DFT results

BaSrTl4S4 (P2/m) | BEEF-vdW | mean atomic volume 33.6 Å³ per atom
monoclinic ordered Y2ZrAs2.5P0.5 (Cm, monoclinic) | PBEsol | mean atomic volume 21.9 Å³ per atom
monoclinic ordered Bi2Te1.5Se0.5S (Cm, monoclinic) | PET-MAD-S 1.6+D3(BJ) (machine-learned potential) | mean atomic volume 30.6 Å³ per atom
orthorhombic CsRbAuP (Ama2, orthorhombic) | PET-MAD-S 1.6 (machine-learned potential) | mean atomic volume 33.3 Å³ per atom
monoclinic Ir4In3Sn3 (P2/m, monoclinic) | r²SCAN | mean atomic volume 19.5 Å³ per atom
trigonal AlSiCN (P3m1, trigonal) | r²SCAN | mean atomic volume 10.4 Å³ per atom
monoclinic Fe2CuCo2Pt4 (C2/m, monoclinic) | MACE-MPA-0 (machine-learned potential) | mean atomic volume 13.6 Å³ per atom
triclinic CuAgAl2STe3 (P1, triclinic) | LDA | mean atomic volume 25.2 Å³ per atom
hexagonal TaNbIrAl3 (P63mc, hexagonal) | PBEsol | mean atomic volume 15.2 Å³ per atom
monoclinic ordered CuAlSe0.5Te1.5 (Cm, monoclinic) | MACE-MPA-0 (machine-learned potential) | mean atomic volume 26.8 Å³ per atom
tetragonal Rb2RuCl4Br2 (I4/mmm, tetragonal) | r²SCAN | mean atomic volume 29.0 Å³ per atom
tetragonal Ca2OPo (P4/nmm, tetragonal) | r²SCAN | mean atomic volume 24.0 Å³ per atom
Ti4Ni7AgAl4 (P-43m) | r²SCAN | mean atomic volume 13.0 Å³ per atom
orthorhombic Cs2Pt2NiSe4 (Fmmm, orthorhombic) | PET-OMat-S (machine-learned potential) | mean atomic volume 30.5 Å³ per atom
Ti2NbAl3 (P-3m1) | PBEsol | mean atomic volume 16.1 Å³ per atom
tetragonal HfTa3 (P4/mmm, tetragonal) | r²SCAN | mean atomic volume 18.9 Å³ per atom
tetragonal BaMgIn3 (I-4m2, tetragonal) | PET-OMat-S (machine-learned potential) | mean atomic volume 30.3 Å³ per atom
tetragonal VW8 (I4/mmm, tetragonal) | r²SCAN | mean atomic volume 15.6 Å³ per atom
cubic Sr6HfO8 (Fm-3m, cubic) | PBEsol | mean atomic volume 17.1 Å³ per atom
orthorhombic Mg3Ga (Cmcm, orthorhombic) | r²SCAN | mean atomic volume 20.4 Å³ per atom
triclinic Hf4Nb3WC6 (P1, triclinic) | r²SCAN | mean atomic volume 13.2 Å³ per atom
Ca2HgO3 (Immm) | r²SCAN | mean atomic volume 13.9 Å³ per atom
rhombohedral NiAgCu2 (R3m, rhombohedral) | PBEsol | mean atomic volume 12.5 Å³ per atom
monoclinic Sr2CaZn9 (C2/m, monoclinic) | r²SCAN | mean atomic volume 19.7 Å³ per atom